Calculations on a defect pair of a N substitutional on O and a Hf substitutional on La in A-type La2O3 (in its lowest form at each charge) with r2SCAN (remark: not checked against measurements) yield an Ω_rel for q = -1 with E_F at the valence-band maximum of -2.8 Å3 and a relaxation volume ΔV_rel of the -1 charge state, Fermi energy at the conduction band edge of -3.1 Å3.
Calculations on a defect pair of Cu in an interstitial position and a Lu substitutional on Hf in monoclinic HfO2 (charge -1, spin 1/2, about C1 symmetry, nucleus: Hf with 7 O at 2.08 to 2.30 Å and 1 Cu at 2.59 Å, 2.59 Å from the atom with the most spin) with DD-PBE0 on HSE06 geometries (remark: hardly checked against measurements for such a metal; this charge is never the stable one; the orbital term is left out, and may be large; the isotropic part lacks core polarization) yield a ¹⁷⁷Hf Fermi contact hyperfine interaction of 32.3 MHz and a dipolar ¹⁷⁷Hf hyperfine coupling constant T (A∥ = a_iso + 2T) of 8.64 MHz.
Calculations on Al on Ge's site next to a vacancy of O in α-quartz GeO2 (P3121) (in its lowest form at each charge) with HSE06 (remark: not checked against measurements) yield a formation energy relative to the unstrained crystal at -1.5% hydrostatic volume strain, charge +1, Fermi energy at the valence band edge of -43 meV, a formation energy relative to the unstrained crystal at +1.5% hydrostatic volume strain, charge +1, Fermi energy at the valence band edge of 43 meV, an E_form(ε_biax = -2%) − E_form(ε_biax = 0), (001) plane, q = +1, E_F = E_V of -132 meV, a formation energy at -1% strain under [100] uniaxial stress relative to the unstrained crystal, charge state +1, energetically most favourable orientation, Fermi level at the valence band maximum of -92 meV and a formation energy at +1% strain under [100] uniaxial stress relative to the unstrained crystal, charge state +1, energetically most favourable orientation, Fermi level at the valence band maximum of -60 meV.
Calculations on the reaction Zr(OCH3)3* + F* + CH3OH(g) → Zr(OCH3)4* + HF(g) at a top Zr atom (originally bonded to 6 F) on non-crystalline ZrF4 (1.39 nm² cell) with rev-vdW-DF2//r²SCAN+rVV10 (remark: not checked against measurements; a state may be metastable; one site of one small amorphous model) yield an energy change on ligand uptake of 0.70 eV.
Calculations on Y-doped polar orthorhombic Hf0.5Zr0.5O2 (Pca2₁) with Y on 12.5% of cation sites and charge-compensating vacancies on 3.12% of O sites (clamped to the polar phase's (111) plane at +2% biaxial strain, in its own lowest orientation, one quasi-random Hf14Zr14Y4O62 cell) with HSE06 on r²SCAN+rVV10 geometries (remark: not checked against measurements; the polar phase is strongly distorted; the best-oriented polar phase is strongly distorted) yield a ΔE relative to the polar Pca2_1 film of 0.0 meV per formula unit.
With r2SCAN, we obtain for a Sb substitutional on C in Ti3SiC2 (P63/mmc) a Sb Bader charge of -0.89 e, a magnetic moment on the Sb atom of 0 μ_B, a V_rel of 23.0 Å3, a minimum Sb-Ti distance of 2.41 Å and a minimum Sb-C distance of 3.12 Å.
With RPBE on rescaled r²SCAN geometries, we obtain for He in an interstitial position in Pt (Fm-3m) (another low site, He next to 6 Pt, 1.97 Å from the nearest ideal Pt site) (remark: not checked against measurements; run without spin, though r2SCAN would give the crystal moments) a ΔE without ZPE vs. the lowest-energy r2SCAN site (He next to 2 Pt) of 0.00 eV.
Calculations on an O atom (bonded to C; one of 3 alike) of intact adsorbed Co(CO)3(NO) on clean Ir(111) surface (coverage 0.98 per nm²) with PBEsol ΔSCF on r²SCAN+rVV10 geometries (remark: not checked against measurements; at best metastable, as a reacted form is lower) yield an O 1s BE shift (after adding the work function of the surface without adsorbates, reference: O attached to C in Co(CO)3(NO) vapor) of -3.09 eV.
Calculations on an In atom (with a share of the trapped electrons; neighbours O at 2.23, 2.31 and 2.32 Å; nearest metal Zn at 3.07 Å; 4.09 Å from the defect) at interstitial H (charge -1; as a hydroxyl; nearest metals Zn at 2.3 Å, In at 2.5 Å, Zn at 2.6 Å, In at 2.8 Å and In at 2.8 Å) in a-In–Ga–Zn–O with cation ratio In:Ga:Zn = 2:1:3 with HSE06 on r²SCAN geometries (remark: such values missed their lab check, which had only other elements; a learned potential made the glass; it may ionize in a larger cell; metals trap two of the electrons, and in HSE06 such forms are almost never as stable as charge +1) yield a ¹¹⁵In C_Q of 155 MHz and a quadrupolar asymmetry parameter η_Q of 0.68.
With PBEsol (partly with r²SCAN force constants) + T-matrix and Boltzmann transport, we obtain for H on Se's site in zinc-blende ZnSe (F-43m) (charge +1, H relaxed off the site, no free-carrier scattering, 1e20 defects/cm³) (remark: the same calculation in r2SCAN missed its lab check on dopants that give free carriers) an average mass-only phonon-defect scattering rate at 0.5 THz of 0.026 ns⁻¹, an average mass-only phonon-defect scattering rate at 1 THz of 0.45 ns⁻¹, an average mass-only phonon-defect scattering rate at 1.5 THz of 2.8 ns⁻¹, an average mass-only phonon-defect scattering rate at 2 THz of 13 ns⁻¹ and an average mass-only phonon-defect scattering rate at 3 THz of 36 ns⁻¹.
With TASK, we obtain for near-interfacial nitrogen vacancy in the Al2O3/Al0.25Ga0.75N(0001) system (6.1 Å into the Al0.25Ga0.75N from interface 2, the N face, (000-1), of Al0.25Ga0.75N against Al2O3, at a site bonded to 4 Ga) (remark: one site in one model; the same calculation in HSE06 missed its lab check) a thermodynamic charge-state transition energy (+1/-1) from the valence band top of Al0.25Ga0.75N of 2.93 eV.
Calculations on a defect pair of O in an interstitial position and O in an interstitial position in beta-Si3N4 (P63/m) (net spin 1 μB at charge -1 and 0 μB at charge -2) with DD-r²SCAN yield a generalised configuration coordinate offset ΔQ between the -1 and -2 charge states of 3.10 amu^½ Å and a maximum atomic displacement between charge states -1 and -2 of 0.46 Å.
Calculations on a Sb-on-Ga antisite in zinc-blende GaSb (F-43m) (charge 0, atom: Sb with 4 Sb at 2.90 to 2.93 Å, part of the defect) with r²SCAN ΔSCF (remark: such values missed their lab check, which had only other elements; one k-point can split like atoms by about 0.3 eV) yield a Sb 3d BE shift due to initial-state effects, relative to the perfect lattice of 0.48 eV.
With r2SCAN, we obtain for a Ga atom (bonded to 4 O; 3.77 Å from the defect) at an O vacancy holding one H (charge +1; as H on metal; the missing O was bonded to 1 In, 1 Ga and 1 Zn; nearest metals Ga at 1.8 Å, Zn at 1.9 Å, In at 2.3 Å, Ga at 3.2 Å and Ga at 3.5 Å) in a-In–Ga–Zn–O with cation ratio In:Ga:Zn = 3:2:1 (remark: such values missed their lab check; a learned potential made the glass) a NQCC C_Q for Ga-71 of -18.2 MHz and a quadrupolar asymmetry parameter η_Q of 0.32.
Calculations on the reaction acac* + H2O2* → Hacac* + OOH* on Cu(111) (Hacac: acetylacetone (enol), acac: acetylacetonate) with optB88-vdW//rev-vdW-DF2 (remark: not checked against measurements) yield a reaction energy at infinite separation of the adsorbed species of -0.19 eV.
With TASK, we obtain for a Ge dangling bond (backed by three Si) with N in place of the Ge near the interface of SiO2 on relaxed Si0.75Ge0.25(001) (0.6 Å into the Si0.75Ge0.25 from interface 2) (remark: one site in one model; one charge is only metastable; the same calculation in HSE06 missed its lab check) a thermodynamic charge-state transition energy (0/-1) from the valence band top of Si0.75Ge0.25 of 1.19 eV, a thermodynamic charge-state transition energy (0/-2) from the valence band top of Si0.75Ge0.25 of 1.14 eV and a thermodynamic charge-state transition energy (-1/-2) from the valence band top of Si0.75Ge0.25 of 1.09 eV.